formula	system	method	remark	result
OSG (SiCOH) with two methyl groups per three Si atoms (modeled as Si27C18O45H54)	reaction Si-O + CH3OH → Si-OCH3 + H-O of one molecule with one Si-O bond, state: pre-reaction complex, site: one bond selected for low TS energy, length: 1.63 Å, attacked Si neighbours: 4 O, leaving O neighbours: 2 Si, bond angle at leaving O: 134°	r2SCAN+rVV10	the glass is a bond-switching model	d(Si–O) between the attacked and leaving atoms 1.62 Å; distance of the molecule's oxygen atom from the attacked silicon atom 3.73 Å; distance d(O–H) between the molecule's O and the H being transferred 0.97 Å; distance d(O–H) between the leaving and transferred atoms 2.79 Å
single In atom adsorbed on a suspended 2H-WSe2 monolayer	-	r2SCAN+rVV10	such values missed their lab check	(+1/0) level relative to the valence band maximum 1.24 eV; (+1/0) level's depth below the conduction band minimum 0.46 eV; (+1/0) charge transition level relative to the vacuum level -4.10 eV; (0/-1) level relative to the valence band maximum 2.02 eV; (0/-1) level's depth below the conduction band minimum -0.32 eV; (0/-1) charge transition level relative to the vacuum level -3.32 eV